First-principles data

crystal	case	theory	remark	⟨ICOHP⟩ of intact Al–Al back bonds prior to surface modification (lifted surface Al bearing 6 added F) [eV]	average ICOHP per intact back bond to Al on the modified surface (raised surface Al coordinated by 6 added F) [eV]
initially bare Al(100), after adsorbing 12.6 F per nm²	1.27 nm² cell	r²SCAN+rVV10	a rebuilt layer, which a real surface needn't reach; from a provisional projection	-2.58	-0.73